r²SCAN run on NbP (Fm-3m) finished: energy of formation = -0.71 eV/atom
r²SCAN run on La5Pt4 (C2/m, monoclinic), (3 1 -2) facet finished: surface energy = 0.70 J/m2
r²SCAN run on LiCu3 (I4/mmm, tetragonal), (1 1 2) facet (remark: on (112), O next to Cu and Li, H to Cu) finished: barrier to splitting adsorbed H2O in r2SCAN = 0.88 eV, barrier to splitting gaseous H2O in r2SCAN = 0.23 eV, energy of H2O's fragments side by side in r2SCAN = -1.27 eV, transition-state energy for splitting H2O in r2SCAN = 0.228 eV
r²SCAN run on Zr4MnCu (I422, tetragonal), (3 1 0) facet finished: work function = 3.63 eV